First-principles data

At the GGA-PBEsol level, Sn2Si4C5Ge (Pmm2, no. 25) (P = 15 GPa) shows a density of states within about 0.4 eV of the Fermi level of 0.087 states/eV per atom.
At the r²SCAN level, Ag2SiS3 (P21/c) (+1% biaxial strain in the (001) plane) shows a hole mass (harmonic mean over directions) of 1.981 m_e, an energy relative to the unstrained cell of 0.714 meV/atom and a mean in-plane stress, positive in tension of 0.579 GPa.
At the r2SCAN+SOC level, La2Ni4Sb2CN (C2/m) (+0.75% uniaxial strain along [010]) shows a density of states within about 0.2 eV of the Fermi level of 0.674 states/eV per atom.
According to HSE, Ca3MoO6 (C2/m, no. 12) has a lattice constant a of 9.706 Å, a lattice constant b of 5.712 Å, a lattice constant c of 5.653 Å, a density of 3.969 g/cm³, a mean distance to the nearest neighbour of 2.029 Å and a β of the conventional cell of 123.5 °.
At the HSE level, PbBiTe3 (P21/m, no. 11) shows a calculated band gap of 0.00 eV.
At the rSCAN level, K2CuAuBr6 (I4/mmm, no. 139) (remark: doubtful: it includes the strain energy of another functional's geometry) shows an energy of formation of -1.08 eV/atom.
According to rMS-RPBEl, Fe3CoAl4 (P4/mmm, no. 123) (P = 8 GPa) has a net moment of 0.21 μB/atom.
According to GGA-PBEsol, NbC (Fm-3m, no. 225) (with the lattice vectors of HfC) has an elastic constant C44 of 150.3 GPa, a Poisson's ratio (Hill average) of 0.182, a longitudinal speed of sound in a polycrystal of 7.595 km/s, a transverse speed of sound in a polycrystal of 4.734 km/s and an elastic Debye temperature of 673.9 K. In experiments on unstrained NbC (Fm-3m), the Debye temperature is 761 K (calorimetric, per gram-atom of alloy, low-temperature heat capacity). In experiments on unstrained NbC (fcc, Fm-3m), the Poisson's ratio is 0.21. In experiments on unstrained NbC (rock salt, Fm-3m), the C44 is 150 GPa (single crystal).
According to optPBE-vdW, C6H6Te6 (P21/c, no. 14) (remark: doubtful) has a hole mass (harmonic mean over directions) of 1.589 m_e.
According to r²SCAN, PbMg2ZnSe4 (Pm, no. 6) has a mean electron mass of 0.53 m_e.
According to HSE, YSO (P1, no. 1) (ordered Cm structure with 64% unlike-atom pairs) has a calculated band gap of 3.47 eV.
At the SevenNet-0 (machine-learned potential) level, PdCo3Ni3 (R3m, no. 160) shows an energy of formation of 0.08 eV/atom.
At the GGA-PBEsol level, BiSbSeTe2 (C2) (at 1 GPa) shows a volume of 29.4 Å³/atom.
According to LDA, V2TiMoS8 (Pmm2, no. 25) has a density of states within about 0.4 eV of the Fermi level of 0.553 states/eV per atom, a spin polarisation near the Fermi level of 10.38 % and a largest spin moment on one atom of 0.790 μB.
According to r²SCAN, MnAg5 (Amm2, no. 38) (remark: not the ground state) has a density of states within about 0.2 eV of the Fermi level of 0.334 states/eV per atom, a spin polarisation near the Fermi level of -17.40 % and a largest spin moment on one atom of 4.420 μB.
At the AM05 level, chalcopyrite CuBSe2 shows a mean electron mass of 0.42 m_e.